formula & symmetry & system & method & remark & result \\
\hline
diamond cubic Si & Fd-3m & Sb on Si's site next to interstitial Si, net spin 0 μB at charge +3 and 1 μB at charge +2, in a metastable form at charge +2 & hybrid DFT (HSE06) & the pair isn't bound at some charges; the carrier changes its orbital on the way; such barriers missed their lab check, and real ones can be far lower & ΔE$_b$ for e⁻ capture (Marcus), initial charge state +3 0.32 eV; classical hole trapping barrier from configuration-coordinate potential energy curves, defect charge +2 before capture 0.00 eV; Marcus barrier height for hole trapping at the defect with charge +2 0.00 eV \\
rock-salt magnesium oxide & - & tin atom occupying a magnesium lattice site, net spin 0 μB at charge +2 and 1 μB at charge +1 & HISS & one charge is never the lowest (negative U); such barriers missed their lab check, and real ones can be far lower & ΔE$_b$ for e⁻ capture (Marcus), initial charge state +2 0.03 eV; classical hole trapping barrier from configuration-coordinate potential energy curves, defect charge +1 before capture 2.30 eV; Marcus barrier height for hole trapping at the defect with charge +1 2.04 eV \\
anatase titanium dioxide & I4$_1$/amd, No. 141 & cobalt atom occupying a titanium lattice site, net spin 4 μB at charge -1 and 3 μB at charge -2 & DFT (r2SCAN) & a real capture probably passes through an excited state; such barriers missed their lab check, and real ones can be far lower & ΔE$_b$ for e⁻ capture (Marcus), initial charge state -1 0.00 eV \\
4H-silicon carbide & - & hydrogen–carbon complex (H$_{i}$–C$_{i}$), net spin 0 μB at charge +1 and 1 μB at charge 0 & hybrid DFT (HSE06) & such barriers missed their lab check, and real ones can be far lower & ΔE$_b$ for e⁻ capture (Marcus), initial charge state +1 0.94 eV; classical hole trapping barrier from configuration-coordinate potential energy curves, defect charge 0 before capture 0.51 eV; Marcus barrier height for hole trapping at the defect with charge 0 0.43 eV \\
β-Ga2O3 & C2/m & Mg on Ga's site next to a vacancy of Ga, on the Ga site with 4 O neighbours at a mean 1.84 Å and the Ga site with 6 O neighbours at a mean 2.00 Å, net spin 2 μB at charge -2 and 1 μB at charge -3, in a metastable form at charge -2 & DFT (r2SCAN) & the pair isn't bound at some charges; an unsure charge correction; the host also self-traps holes; its two charges lie on unlike sites; such barriers missed their lab check, and real ones can be far lower & Marcus barrier height for hole trapping at the defect with charge -3 0.03 eV \\
monoclinic hafnia & - & lanthanum–carbon complex (La$_{Hf}$–C$_{O}$), on the O site with 3 Hf neighbours at a mean 2.08 Å, net spin 1 μB at charge +2 and 2 μB at charge +1, in a metastable form at charge +1 & DFT (r2SCAN) & it has rearranged away from the named sites; one charge is never the lowest (negative U); a lower electronic state was found; such barriers missed their lab check, and real ones can be far lower & ΔE$_b$ for e⁻ capture (Marcus), initial charge state +2 0.04 eV \\
diamond-cubic germanium & - & lithium–vacancy complex (Li$_{i}$–Va$_{Ge}$), net spin 2 μB at charge -1 and 1 μB at charge -2 & hybrid DFT (HSE06) & the spin is unsure; less sure for a partly filled level; depends on the cell's size; such barriers missed their lab check, and real ones can be far lower & ΔE$_b$ for e⁻ capture (Marcus), initial charge state -1 1.19 eV; Marcus barrier height for hole trapping at the defect with charge -2 0.28 eV \\
wurtzite ZnO & P63mc & P on O's site, net spin 1 μB at charge +6 and 0 μB at charge +5 & HISS & it has rearranged away from the named sites; the same atoms are lower as another defect; an unsure charge correction; such barriers missed their lab check, and real ones can be far lower & ΔE$_b$ for e⁻ capture (Marcus), initial charge state +6 0.55 eV; classical hole trapping barrier from configuration-coordinate potential energy curves, defect charge +5 before capture 0.08 eV; Marcus barrier height for hole trapping at the defect with charge +5 0.06 eV \\
alpha-quartz silica & - & oxygen–zirconium complex (O$_{i}$–Zr$_{Si}$), net spin 1 μB at charge -1 and 0 μB at charge -2, in a metastable form at charge -2 & DD-r2SCAN & the carrier changes its orbital on the way; one vibration describes it poorly; other motions may carry the capture; such barriers missed their lab check, and real ones can be far lower & ΔE$_b$ for e⁻ capture (Marcus), initial charge state -1 0.37 eV \\
tetragonal SrTiO3 & I4/mcm & vacancy of Ti, net spin 1 μB at charge -3 and 0 μB at charge -4 & DD-r2SCAN & one charge is never the lowest (negative U); depends on the cell's size; may include a distortion of the host itself; from an extrapolated curve; such barriers missed their lab check, and real ones can be far lower & ΔE$_b$ for e⁻ capture (Marcus), initial charge state -3 0.26 eV; classical hole trapping barrier from configuration-coordinate potential energy curves, defect charge -4 before capture 0.10 eV; Marcus barrier height for hole trapping at the defect with charge -4 0.11 eV \\
2H-aluminum nitride & - & vanadium atom occupying an aluminum lattice site, net spin 2 μB at charge 0 and 3 μB at charge -1 & HISS & such barriers missed their lab check, and real ones can be far lower & ΔE$_b$ for e⁻ capture (Marcus), initial charge state 0 0.14 eV \\
beta-silicon nitride & P6$_3$/m, No. 176 & oxygen–oxygen complex (O$_{i}$–O$_{i}$), net spin 0 μB at charge 0 and 1 μB at charge -1, in a metastable form at charge 0 & DD-r2SCAN & such barriers missed their lab check, and real ones can be far lower & ΔE$_b$ for e⁻ capture (Marcus), initial charge state 0 2.48 eV; Marcus barrier height for hole trapping at the defect with charge -1 0.16 eV \\